DFT results

| crystal | system | theory | remark | ionization potential (IP) [eV] |
|---|---|---|---|---|
| CdCl₂ | 2D sheet | DFT-HSE06 | - | 8.9 |
| SnSe | sheet, on the lattice of GeSe | DFT-PBEsol | - | 4.1 |
| ordered SnS₀.₅Se₀.₅ | 2D sheet | DFT-r2SCAN | doubtful: it relaxed to a cell whose proportions differ from the given one's by over 8% | 4.9 |
| ordered SnS₁.₅Se₀.₅ | 2D sheet, +2% in-plane biaxial strain | rSCAN | doubtful | 6.8 |